Computed values

| Formula | Symmetry | Method | Remark | Theoretical minimum direct energy gap [eV] |
|---|---|---|---|---|
| RbYbS2 | #194 | SCAN+rVV10 | 4f levels left out | 3.453 |
| KAgZn2F6 | P4/mmm | HSE | - | 4.982 |